Computed values

rhombohedral MgPb3Se4 (#166), -0.75% uniaxial strain along [1-100] by PET-OMAD-S (machine-learned potential) → strain-induced change in total energy 0.183 meV/atom, σ (uniaxial, tension positive) -0.301 GPa
orthorhombic Ag3Se4Te (#65), +0.5% uniaxial strain along [001] by DFT (PBEsol) → strain-induced change in total energy 0.092 meV/atom, σ (uniaxial, tension positive) 0.269 GPa
tetragonal Al5CoNi3Pt (#107), -3% biaxial strain in the (001) plane by CHGNet 0.3.0 (machine-learned potential) → strain-induced change in total energy 6.715 meV/atom, half-trace of the in-plane stress tensor (compression negative) -2.722 GPa
rhombohedral As3Ga4InN2 (#160), +1.2% uniaxial strain along [11-20] by PET-MAD-S 1.6 (machine-learned potential) → strain-induced change in total energy 0.601 meV/atom, σ (uniaxial, tension positive) 0.911 GPa
half-Heusler TiNiGe (F-43m), +2.4% uniaxial strain along [111] by SevenNet-l3i5 (machine-learned potential) → strain-induced change in total energy 3.702 meV/atom, σ (uniaxial, tension positive) 3.385 GPa
Au5Sn (R32), -4.5% biaxial strain in the (11-20) plane, other dimensions held by DFT (PBEsol) (remark: doubtful) → strain-induced change in total energy 83.83 meV/atom
trigonal CaO6PPd (#149), -3.6% biaxial strain in the (0001) plane, other dimensions held by TM → strain-induced change in total energy 43.18 meV/atom, half-trace of the in-plane stress tensor (compression negative) -17.43 GPa
stannite copper cadmium germanium selenide, -1.5% biaxial strain in the (100) plane by PET-OMat-S+D3(BJ) (machine-learned potential) → strain-induced change in total energy 1.811 meV/atom, half-trace of the in-plane stress tensor (compression negative) -0.845 GPa
trigonal Hf2Se10Sn2Zr (#164), -2% biaxial strain in the (0001) plane by PET-MAD-S 1.6+D3(BJ) (machine-learned potential) → strain-induced change in total energy 8.714 meV/atom, half-trace of the in-plane stress tensor (compression negative) -2.788 GPa
monoclinic MgO2Zn (#8), -0.8% biaxial strain in the (001) plane by r2SCAN meta-GGA → strain-induced change in total energy 0.934 meV/atom, half-trace of the in-plane stress tensor (compression negative) -1.517 GPa
orthorhombic Bi9Cd4Sr9 (#55), +2% biaxial strain in the (010) plane by MACE-MPA-0 (machine-learned potential) → strain-induced change in total energy 4.645 meV/atom, half-trace of the in-plane stress tensor (compression negative) 1.008 GPa
rhombohedral LiSe2V (#160), -0.75% biaxial strain in the (0001) plane by PET-OMAD-S (machine-learned potential) → strain-induced change in total energy 1.160 meV/atom, half-trace of the in-plane stress tensor (compression negative) -1.528 GPa